r2SCAN run on amorphous In-Ga-Zn-O (In:Ga:Zn = 5:1:6), In atom (neighbours O at 2.05, 2.11, 2.12, 2.22 and 2.26 Å; nearest metal Zn at 3.01 Å; 2.66 Å from the defect) at interstitial H (charge +1; as a hydroxyl; nearest metals Ga at 2.6 Å, In at 2.7 Å, In at 2.8 Å, In at 2.9 Å and Zn at 3.3 Å) (remark: not checked against measurements; a learned potential made the glass; without the cell's charged background, about 0.2 eV higher per unit of positive charge; with the core hole its sign may differ) finished: In 1s binding energy shift in the initial-state approximation, relative to the In mean in the pristine film = 0.49 eV, initial-state chemical shift of the In 1s XPS binding energy from the same atom's defect-free value = 0.43 eV
r2SCAN run on amorphous In-Ga-Zn-O (In:Ga:Zn = 3:2:1), In atom (bonded to 5 O; to 6 O without the defect; 2.19 Å from the defect) at an O vacancy with one H 2.8 Å away (charge -1; as H on metal; the missing O was bonded to 4 In; the metals nearest to the vacant site are In at 1.7 Å, In at 2.0 Å, In at 2.2 Å, In at 2.4 Å and Ga at 3.4 Å) (remark: not checked against measurements; a learned potential made the glass; it may ionize in a larger cell; metals trap two of the electrons, and in HSE06 such forms are almost never as stable as charge +1; without the cell's charged background, about 0.2 eV higher per unit of positive charge; with the core hole its sign may differ) finished: In 1s binding energy shift in the initial-state approximation, relative to the In mean in the pristine film = 0.00 eV, initial-state chemical shift of the In 1s XPS binding energy from the same atom's defect-free value = 0.40 eV
r2SCAN run on amorphous InGaZnO4 (cooled at 3 K/ps), In atom (bonded to 5 O; 2.62 Å from the defect) (the higher in shift of 2 such) at interstitial H (charge +1; as a hydroxyl; nearest metals In at 2.6 Å, In at 2.6 Å, In at 2.6 Å, Zn at 2.7 Å and Zn at 3.0 Å) (remark: not checked against measurements; a learned potential made the glass; without the cell's charged background, about 0.2 eV higher per unit of positive charge; with the core hole its sign may differ) finished: In 1s binding energy shift in the initial-state approximation, relative to the In mean in the pristine film = 0.45 eV, initial-state chemical shift of the In 1s XPS binding energy from the same atom's defect-free value = 0.02 eV
r2SCAN run on a-InZnO (In:Zn = 2:1), In atom (bonded to 6 O; to 5 O without the defect; 2.81 Å from the defect) at an O vacancy (charge 0; the missing O was bonded to 4 In; nearest metals In at 1.7 Å, In at 2.4 Å, In at 2.5 Å, In at 2.8 Å and Zn at 3.7 Å) (remark: not checked against measurements; a learned potential made the glass; includes a lasting rearrangement of the glass; with the core hole its sign may differ) finished: In 1s binding energy shift in the initial-state approximation, relative to the In mean in the pristine film = 0.38 eV, initial-state chemical shift of the In 1s XPS binding energy from the same atom's defect-free value = 0.41 eV
r2SCAN run on amorphous In-Ga-Zn-O (In:Ga:Zn = 4:1:1), In atom (with a share of the trapped electrons; neighbours O at 2.04, 2.10, 2.29 and 2.36 Å; nearest metal In at 2.66 Å; 2.27 Å from the defect) at an O vacancy (charge 0; the missing O was bonded to 3 In; nearest metals In at 1.5 Å, In at 2.3 Å, In at 2.8 Å, In at 3.8 Å and In at 3.9 Å) (remark: not checked against measurements; a learned potential made the glass; includes a lasting rearrangement of the glass; with the core hole its sign may differ) finished: In 1s binding energy shift in the initial-state approximation, relative to the In mean in the pristine film = 0.50 eV, initial-state chemical shift of the In 1s XPS binding energy from the same atom's defect-free value = 0.59 eV
r2SCAN run on amorphous In-Zn oxide (In:Zn = 5:1), In atom (bonded to 6 O; 2.97 Å from the defect) at an O vacancy (charge +2; the missing O was bonded to 4 In; nearest metals In at 2.0 Å, In at 2.5 Å, In at 2.9 Å, In at 3.0 Å and Zn at 3.2 Å) (remark: not checked against measurements; a learned potential made the glass; includes a lasting rearrangement of the glass; without the cell's charged background, about 0.2 eV higher per unit of positive charge; with the core hole its sign may differ) finished: In 1s binding energy shift in the initial-state approximation, relative to the In mean in the pristine film = 0.29 eV, initial-state chemical shift of the In 1s XPS binding energy from the same atom's defect-free value = -0.19 eV
r2SCAN run on a-InGaO (In:Ga = 1:1), In atom (bonded to 4 O; to 5 O without the defect; 2.33 Å from the defect) at an O vacancy (charge 0; the missing O was bonded to 3 In and 1 Ga; nearest metals Ga at 1.6 Å, In at 2.1 Å, In at 2.3 Å, In at 2.6 Å and In at 3.2 Å) (remark: not checked against measurements; a learned potential made the glass; with the core hole its sign may differ) finished: In 1s binding energy shift in the initial-state approximation, relative to the In mean in the pristine film = 0.26 eV, initial-state chemical shift of the In 1s XPS binding energy from the same atom's defect-free value = 0.20 eV
r2SCAN run on a-InZnO (In:Zn = 1:2), In atom (bonded to 5 O; 2.65 Å from the defect) at an O vacancy holding two H (charge +2; as one H on metal and a hydroxyl; the missing O was bonded to 2 In and 2 Zn; nearest metals In at 2.1 Å, Zn at 2.1 Å, Zn at 2.4 Å, In at 2.8 Å and Zn at 3.0 Å) (remark: not checked against measurements; a learned potential made the glass; without the cell's charged background, about 0.2 eV higher per unit of positive charge; with the core hole its sign may differ) finished: In 1s binding energy shift in the initial-state approximation, relative to the In mean in the pristine film = 0.16 eV, initial-state chemical shift of the In 1s XPS binding energy from the same atom's defect-free value = 0.28 eV
r2SCAN run on amorphous In-Ga-Zn-O (In:Ga:Zn = 2:1:3), In atom (bonded to 5 O; 3.51 Å from the defect) at interstitial H (charge -1; as a hydroxyl; nearest metals Zn at 2.3 Å, Zn at 2.3 Å, Zn at 2.5 Å, Zn at 2.6 Å and Zn at 2.8 Å) (remark: not checked against measurements; a learned potential made the glass; metals trap two of the electrons, and in HSE06 such forms are almost never as stable as charge +1; includes a lasting rearrangement of the glass; without the cell's charged background, about 0.2 eV higher per unit of positive charge; with the core hole its sign may differ) finished: In 1s binding energy shift in the initial-state approximation, relative to the In mean in the pristine film = -0.10 eV, initial-state chemical shift of the In 1s XPS binding energy from the same atom's defect-free value = 0.00 eV
r2SCAN run on amorphous In-Ga-Zn-O (In:Ga:Zn = 3:1:2), In atom (bonded to 5 O; 3.41 Å from the defect) at an O vacancy (charge +2; the missing O was bonded to 1 In, 1 Ga and 1 Zn; nearest metals Zn at 1.8 Å, Ga at 2.0 Å, In at 2.6 Å, In at 3.3 Å and In at 3.4 Å) (remark: not checked against measurements; a learned potential made the glass; the structure isn't a minimum in HSE06; without the cell's charged background, about 0.2 eV higher per unit of positive charge; with the core hole its sign may differ) finished: In 1s binding energy shift in the initial-state approximation, relative to the In mean in the pristine film = 0.39 eV, initial-state chemical shift of the In 1s XPS binding energy from the same atom's defect-free value = -0.02 eV